DFT results

formula  symmetry  system  theory  hole effective mass mh* harmonically averaged over directions [m_e]
InGaAl2O6  R3  -3.6% biaxial strain in the (0001) plane, other dimensions held  DFT-PBE  2.376